{"compound": "Nb3B2", "space_group": "P4/mbm", "system": "dilute substitutional O on the B site (O_B)", "method": "DFT (r2SCAN)", "heat of solution at saturation [eV]": 2.49, "change of volume [Å³ per solute atom]": 1.0}
{"compound": "Y2Ir2O7", "space_group": "Fd-3m", "system": "dilute S impurity", "method": "DFT (r2SCAN)", "remark": "it replaces Ir", "heat of solution at saturation [eV]": 4.30, "change of volume [Å³ per solute atom]": -8.1}
{"compound": "ThSi2-type YSi2", "space_group": "I41/amd", "system": "dilute W solute", "method": "DFT (r2SCAN)", "remark": "it replaces Si", "heat of solution at saturation [eV]": 2.16, "change of volume [Å³ per solute atom]": 5.1, "strongest binding with a neighbouring vacancy [eV]": 0.26}
{"compound": "Mn23C6", "space_group": "Fm-3m", "system": "dilute Cu solute", "method": "DFT (r2SCAN)", "remark": "it replaces Mn", "heat of solution at saturation [eV]": -0.31, "change of volume [Å³ per solute atom]": 0.2}
{"compound": "Cu2Sb-type MnAlGe", "space_group": "P4/nmm", "system": "dilute Co impurity", "method": "DFT (r2SCAN)", "remark": "it replaces Mn", "heat of solution at saturation [eV]": 0.72, "change of volume [Å³ per solute atom]": -0.2, "solute moment [μB]": -1.0}
{"compound": "tetragonal Fe2B", "system": "dilute Si impurity", "method": "DFT (r2SCAN)", "remark": "it replaces B", "heat of solution at saturation [eV]": 0.90, "change of volume [Å³ per solute atom]": 7.3}
{"compound": "skutterudite LaRu4Sb12", "system": "dilute Pd impurity", "method": "DFT (r2SCAN)", "remark": "it replaces Ru", "heat of solution at saturation [eV]": -0.69, "change of volume [Å³ per solute atom]": 3.5}
{"compound": "SmIr2Si2", "space_group": "I4/mmm", "system": "dilute substitutional B on the Si site (B_Si)", "method": "DFT (r2SCAN)", "heat of solution at saturation [eV]": 0.51, "change of volume [Å³ per solute atom]": -4.7}